HSE06 gives a dangling bond on an In atom bonded to two As and one O, close to the interface of In-terminated InAs(001) with Al₂O₃ (0.7 Å into the InAs from interface 2, the lower cation-terminated (001) face of InAs against Al2O3, total charge 0, reaction: In• + NH3 → In-NH2 + H) (remark: one path at one site in one model; the released atom ends up bonded, not free; more than one step, with one saddle converged; a carrier stays in the bands, so the reacting atoms have another charge; not checked against measurements) a forward activation energy of 2.24 eV and a backward barrier of 1.00 eV.